Computed values

Compound, System, Theory, Remark, Log10 of the uptake rate on H-covered Ru over that on SiO2 (150 °C)
monolayer-H-covered Ru(0001) (fcc hollow sites) versus amorphous SiO2 with 4.1 OH per nm², "initial uptake of tricarbonyl(trimethylenemethane)ruthenium with no inhibitor, precursor pressure of 10 Pa", transition-state theory on optB88-vdW//r²SCAN+rVV10 (no better than guessing on published processes), "r2SCAN+rVV10 missed its lab check on sticking probabilities; first steps on ideal surfaces, not a film's selectivity; one patch of a glass that a learned potential made; the reference surface relaxed to a lower form; the slab has a lower form; this approach missed its lab check on selectivity", -11.3